{"compound": "cubic SrOsCdH6", "space_group": "F-43m", "method": "evGW0", "calculated band gap [eV]": 3.81}
{"compound": "cubic K2Sn2O3", "method": "DFT-r2SCAN", "electronic permittivity": 4.59, "lowest optical vibration [cm⁻¹]": 79, "highest vibration at Γ, with the longitudinal shift [cm⁻¹]": 701, "frequency of K in step with its own copies [cm⁻¹]": 130}
{"compound": "orthorhombic K2P3", "space_group": "Fmmm", "method": "r²SCAN+rVV10", "volume [Å³ per atom]": 28.0}
{"compound": "WSeBr4", "space_group": "I4", "method": "r²SCAN+D4, at 0 K, by one route", "spontaneous polarisation [μC/cm²]": 52.3}